r²SCAN predicts that the (Zn_Ga + V_O) complex in monoclinic gallium sesquioxide (charge state -1, O site with 3 Ga neighbours at 1.84–1.94 Å and Ga site with 6 O neighbours at 1.94–2.07 Å) (remark: such values missed their lab check, which had only other elements) has an initial-state Ga 2p core-level shift (CLS) in binding energy vs. pristine bulk, mean over 2 atoms 2.3 Å from the defect centre of -0.22 eV.